{"compound": "Pd8InSn2", "space_group": "C2/m, no. 12", "method": "rev-vdW-DF2", "density of states within about 0.4 eV of the Fermi energy [states/eV per atom]": 0.450}
{"compound": "Ti4Mn3Fe", "space_group": "I4/mmm, no. 139", "system": "ordered, space group I4/mmm, 42% unlike pairs", "method": "PBEsol", "density of states within about 0.4 eV of the Fermi energy [states/eV per atom]": 1.053, "relative energy vs. P4/mmm ordering [meV/atom]": -0.912}
{"compound": "UPd2Si2", "space_group": "I4/mmm, no. 139", "system": "(001)-plane biaxial strain: +1.2%", "method": "LDA+SOC", "density of states within about 0.4 eV of the Fermi energy [states/eV per atom]": 1.421, "maximum local spin moment [Bohr magnetons]": 1.433, "max. abs. orbital moment on a single atom [Bohr magnetons]": 2.426, "lab value": "unstrained UPd2Si2 (ThCr2Si2 type, I4/mmm): ordered moment 1.9 μB (for U, 8 K, elastic neutron scattering)"}
{"compound": "Cr3GaC2", "space_group": "P6_3/mmc, no. 194", "system": "[11-20] axis strained uniaxially by +1%", "method": "HSE06", "density of states within about 0.4 eV of the Fermi energy [states/eV per atom]": 0.278, "electron spin polarization in an energy window around EF [%]": 24.60, "maximum local spin moment [Bohr magnetons]": 2.181}
{"compound": "ScGa2Sb3As6", "space_group": "P3m1, no. 156", "method": "HSE06+D3(BJ)", "density of states within about 0.4 eV of the Fermi energy [states/eV per atom]": 0.270}
{"compound": "CoAu2SnIn", "space_group": "P3m1, no. 156", "system": "NM calculation", "method": "rMS-RPBEl", "density of states within about 0.4 eV of the Fermi energy [states/eV per atom]": 0.734}
{"compound": "Y2TiHf3Ir6", "space_group": "Immm, no. 71", "method": "rVV10+SOC", "density of states within about 0.4 eV of the Fermi energy [states/eV per atom]": 0.751}
{"compound": "CaRhAs", "space_group": "P213", "system": "at 6 GPa", "method": "LDA", "density of states within about 0.4 eV of the Fermi energy [states/eV per atom]": 0.329}
{"compound": "nine-layer rhombohedral barium ruthenium trioxide", "system": "+2% (0001) biaxial strain, out-of-plane dimension fixed", "method": "PBEsol", "density of states within about 0.4 eV of the Fermi energy [states/eV per atom]": 0.606, "elastic strain energy [meV/atom]": 7.884, "average in-plane normal stress (+ tensile, − compressive) [GPa]": 4.897}
{"compound": "Ti9In2GaN3", "space_group": "P-3m1, no. 164", "method": "WC", "density of states within about 0.4 eV of the Fermi energy [states/eV per atom]": 1.115}
{"compound": "HfRuGe", "space_group": "Pnma, no. 62", "system": "(100)-plane biaxial strain: -0.5%", "method": "SOGGA", "density of states within about 0.4 eV of the Fermi energy [states/eV per atom]": 0.447}
{"compound": "Ag3AlS4", "space_group": "Pc", "method": "LDA", "density of states within about 0.4 eV of the Fermi energy [states/eV per atom]": 0.579}
{"compound": "CoAuAgIn", "space_group": "I-4m2, no. 119", "method": "r2SCAN+rVV10", "density of states within about 0.4 eV of the Fermi energy [states/eV per atom]": 0.372, "maximum local spin moment [Bohr magnetons]": 1.919}
{"compound": "PtMoO4", "space_group": "P2/c", "method": "r2SCAN", "density of states within about 0.4 eV of the Fermi energy [states/eV per atom]": 0.391}
{"compound": "Ti3C2Si", "space_group": "P6_3/mmc, no. 194", "system": "(10-10)-plane biaxial strain: +3%", "method": "PBEsol", "density of states within about 0.4 eV of the Fermi energy [states/eV per atom]": 0.326, "elastic strain energy [meV/atom]": 26.79, "average in-plane normal stress (+ tensile, − compressive) [GPa]": 11.52}
{"compound": "Co7Ni5", "space_group": "Pmm2, no. 25", "system": "[001] axis strained uniaxially by +3%", "method": "HISS", "density of states within about 0.4 eV of the Fermi energy [states/eV per atom]": 0.288, "electron spin polarization in an energy window around EF [%]": -26.83, "maximum local spin moment [Bohr magnetons]": 2.306}
{"compound": "MnFePtCo", "space_group": "Imm2, no. 44", "system": "-3.6% [100] uniaxial strain, lateral dimensions fixed", "method": "HSE06", "remark": "doubtful: it relaxed to a cell whose proportions differ from the given one's by over 8%", "density of states within about 0.4 eV of the Fermi energy [states/eV per atom]": 0.342, "maximum local spin moment [Bohr magnetons]": 4.234, "uniaxial stress (tension positive) [GPa]": -6.317}
{"compound": "Co5Al6", "space_group": "Immm, no. 71", "system": "[100] axis strained uniaxially by +0.8%", "method": "PBEsol", "density of states within about 0.4 eV of the Fermi energy [states/eV per atom]": 0.460, "elastic strain energy [meV/atom]": 0.700, "uniaxial stress (tension positive) [GPa]": 2.349}
{"compound": "RuCrIr6", "space_group": "P4/mmm", "method": "r2SCAN", "remark": "not the ground state", "density of states within about 0.4 eV of the Fermi energy [states/eV per atom]": 0.835, "maximum local spin moment [Bohr magnetons]": 2.499}
{"compound": "Hf3TaS2Te5Se", "space_group": "Pm, no. 6", "system": "(010)-plane biaxial strain: -1.5%", "method": "r2SCAN+D3(BJ)", "density of states within about 0.4 eV of the Fermi energy [states/eV per atom]": 0.358, "elastic strain energy [meV/atom]": 2.834, "average in-plane normal stress (+ tensile, − compressive) [GPa]": -1.154}
{"compound": "Y5O7", "space_group": "C2/m, no. 12", "system": "[010] axis strained uniaxially by +3%", "method": "HISS", "density of states within about 0.4 eV of the Fermi energy [states/eV per atom]": 0.118, "elastic strain energy [meV/atom]": 9.754, "uniaxial stress (tension positive) [GPa]": 7.631}
{"compound": "Mn2NiPdAl4", "space_group": "Pmmm, no. 47", "system": "(001)-plane biaxial strain: +4.5%", "method": "r2SCAN", "density of states within about 0.4 eV of the Fermi energy [states/eV per atom]": 0.398, "electron spin polarization in an energy window around EF [%]": -0.90, "maximum local spin moment [Bohr magnetons]": 3.027}
{"compound": "W2Cu5Pt7Au2", "space_group": "I-42m", "system": "on the lattice of W2Cu5Pt7Ni2", "method": "PBEsol", "density of states within about 0.4 eV of the Fermi energy [states/eV per atom]": 0.600}
{"compound": "MnFe2Pd2Ni7", "space_group": "Pmm2, no. 25", "system": "+3% (001) biaxial strain, out-of-plane dimension fixed", "method": "vdW-DF", "density of states within about 0.4 eV of the Fermi energy [states/eV per atom]": 0.835, "electron spin polarization in an energy window around EF [%]": -51.27, "maximum local spin moment [Bohr magnetons]": 3.578}
{"compound": "Sc6Ni2Ru3", "space_group": "Immm, no. 71", "method": "r2SCAN", "density of states within about 0.4 eV of the Fermi energy [states/eV per atom]": 0.512, "modulus of rigidity (Hill average) [GPa]": 46.25, "E_Hill [GPa]": 122.8, "VRH Poisson's ratio": 0.328, "longitudinal wave velocity of the polycrystalline aggregate [km s⁻¹]": 5.476, "isotropic aggregate VS [km s⁻¹]": 2.769}
{"compound": "V2Te", "space_group": "C2/m", "system": "on the lattice of Ti2Te", "method": "PBEsol", "remark": "doubtful: a control may not isolate what it is meant to, or may not be quite as described", "density of states within about 0.4 eV of the Fermi energy [states/eV per atom]": 0.792}
{"compound": "Ni2AuCuSn4", "space_group": "P312, no. 149", "method": "HSE12s", "density of states within about 0.4 eV of the Fermi energy [states/eV per atom]": 0.312}
{"compound": "Pt2NiGe", "space_group": "Fmmm", "method": "r2SCAN", "remark": "doubtful: the average over energy may be far from the value at the Fermi level itself, and can even change the other way", "density of states within about 0.4 eV of the Fermi energy [states/eV per atom]": 0.504}
{"compound": "TaNbW2Co8", "space_group": "P3m1, no. 156", "system": "[1-100] axis strained uniaxially by -3%", "method": "r2SCAN", "density of states within about 0.4 eV of the Fermi energy [states/eV per atom]": 1.371, "elastic strain energy [meV/atom]": 14.45, "uniaxial stress (tension positive) [GPa]": -12.79}
{"compound": "Cu2ZnGaTe4", "space_group": "Ama2, no. 40", "method": "WC", "density of states within about 0.4 eV of the Fermi energy [states/eV per atom]": 0.333}
{"compound": "La2CoGa8", "space_group": "P4/mmm, no. 123", "method": "optB88-vdW", "density of states within about 0.4 eV of the Fermi energy [states/eV per atom]": 0.427}
{"compound": "Pt4PdFe7", "space_group": "P-1, no. 2", "method": "PBEsol", "density of states within about 0.4 eV of the Fermi energy [states/eV per atom]": 0.977, "electron spin polarization in an energy window around EF [%]": -41.88, "maximum local spin moment [Bohr magnetons]": 2.771}